DFT results

α-cristobalite SiO2(101) with 4.9 single silanols per nm², reaction Zr-O-H* + Ti(OMe)4 → Zr-O-Ti(OMe)3* + MeOH (next cycle's ligand exchange; following O-H* + ZrCl4 → O-ZrCl3* + HCl and then O-ZrCl3* + H2O → O-ZrCl2(OH)* + HCl and then O-ZrCl2(OH)* + H2O → O-ZrCl(OH)2* + HCl and then O-ZrCl(OH)2* + H2O → O-Zr(OH)3* + HCl; the grafted Zr is bonded to one O and one OH of the surface), 1.63 nm² cell by r²SCAN+rVV10 → H-O distance at the transition state (a bond that the reaction forms) 1.20 Å, Ti-O distance at the transition state (a bond that the reaction forms) 1.99 Å, O-H distance at the transition state (a bond that the reaction breaks) 1.22 Å, Ti-O distance at the transition state (a bond that the reaction breaks) 2.02 Å, lower bound on the transition state's imaginary frequency 1047 cm-1
clean r-TiO₂(110), reaction MeOH → OMe* + H* (dissociative adsorption), 1.15 nm² surface cell by r²SCAN+rVV10 (remark: sensitive to the slab's thickness) → H-O distance at the transition state (a bond that the reaction forms) 1.22 Å, O-Ti distance at the transition state (a bond that the reaction forms) 1.99 Å, H-O distance at the transition state (a bond that the reaction breaks) 1.22 Å, lower bound on the transition state's imaginary frequency 839 cm-1
hydroxylated α-Al₂O₃ (0001) with a bridging OH density of 15.3 nm⁻², reaction O-H* + O-Ti(OH)3* → (O)2Ti(OH)2* + H2O (condensation; following O-H* + TiCl4 → O-TiCl3* + HCl and then O-TiCl3* + H2O → O-TiCl2(OH)* + HCl and then O-TiCl2(OH)* + H2O → O-TiCl(OH)2* + HCl and then O-TiCl(OH)2* + H2O → O-Ti(OH)3* + HCl; the grafted Ti is bonded to one O and two OH of the surface), 1.37 nm² supercell by r²SCAN+rVV10 → H-O distance at the transition state (a bond that the reaction forms) 1.20 Å, O-H distance at the transition state (a bond that the reaction breaks) 1.22 Å, Ti-O distance at the transition state (a bond that the reaction breaks) 2.08 Å, lower bound on the transition state's imaginary frequency 762 cm-1
bare m-HfO₂(-111), reaction MeOH → OMe* + H* (dissociative adsorption), 1.31 nm² supercell by r²SCAN+rVV10 → H-O distance at the transition state (a bond that the reaction forms) 1.26 Å, O-Hf distance at the transition state (a bond that the reaction forms) 2.18 Å, H-O distance at the transition state (a bond that the reaction breaks) 1.20 Å, lower bound on the transition state's imaginary frequency 703 cm-1
hydroxylated rutile SnO₂(110) with 4.7 terminal OH and 4.7 μ-OH per nm², reaction O-H* + O-Sn(OMe)3* → (O)2Sn(OMe)2* + MeOH (later ligand exchange; following O-H* + Sn(OMe)4 → O-Sn(OMe)3* + MeOH; the grafted Sn is bonded to one O and one OH of the surface), 1.29 nm² surface cell by r²SCAN+rVV10 (remark: sensitive to the slab's thickness; the starting surface has a lower form) → H-O distance at the transition state (a bond that the reaction forms) 1.21 Å, O-H distance at the transition state (a bond that the reaction breaks) 1.24 Å, Sn-O distance at the transition state (a bond that the reaction breaks) 2.13 Å, lower bound on the transition state's imaginary frequency 976 cm-1
a-InGaZnO₄ at a surface coverage of 6.9 OH/nm², reaction OH* + EtOH → OEt* + H2O (surface group's replacement), 1.16 nm² supercell by r²SCAN+rVV10 (remark: one patch of a glass that a learned potential made) → H-O distance at the transition state (a bond that the reaction forms) 1.02 Å, Ga-O distance at the transition state (a bond that the reaction forms) 1.97 Å, O-H distance at the transition state (a bond that the reaction breaks) 1.63 Å, Ga-O distance at the transition state (a bond that the reaction breaks) 1.91 Å